Simulation summary

anticotunnite dimagnesium silicide, Cd_Mg center (13-fold site), 1 out of 32 by r2SCAN => D(E) averaged from about 0.4 eV below to about 0.4 eV above EF 0.180 states/eV per atom
trigonal In3Ga21Te10Br2S12 [P3], dopants on mutually distant sites by HSE06+D3(BJ) => calculated gap between the highest occupied and lowest unoccupied levels 0.000 eV
trigonal CaLa2Te3 [P-3m1], (10-10) surface, film thickness 11.7 Å by HSE06 (remark: doubtful: it includes the strain energy of another functional's geometry) => surface energy per unit area 0.94 J/m^2
CdI2-type hafnium(IV) telluride, Al_Hf center, 1 out of 9 by HSEsol => D(E) averaged from about 0.4 eV below to about 0.4 eV above EF 0.162 states/eV per atom
monoclinic Sr5AgO6 [C2/m] by MACE-MPA-0 (machine-learned potential) => ΔHf -2.40 eV atom⁻¹
tetragonal Pt2Pd [I4/mmm] by PBEsol => D(E) averaged from about 0.4 eV below to about 0.4 eV above EF 1.553 states/eV per atom
Y2NiZn, (110)-oriented film, thickness of about 10 Å, with substitution of the outermost Y by Sc by BEEF-vdW => calculated band gap 0.00 eV
monoclinic ZrTiI4 [Cm], two-dimensional structure, 2 layers thick by rVV10 (remark: doubtful) => E_vac − E_CBM 4.03 eV
orthorhombic PdAu4In2 [Cmmm], neutral In_Au center (site 2 of 2), relative to the pure elements, supercell of 28 atoms by r2SCAN => E_form 0.11 eV
tetragonal ZrRuPdGa [I-4m2], (100) surface, film thickness 4.2 Å by PBEsol => surface energy per unit area 1.82 J/m^2
monoclinic PbSnSTe [P21/m], (010) surface, film thickness 10.8 Å by r2SCAN => surface energy per unit area 0.28 J/m^2
CrTiSiN [R3m] by r2SCAN => total magnetic moment per atom 0.58 μB/atom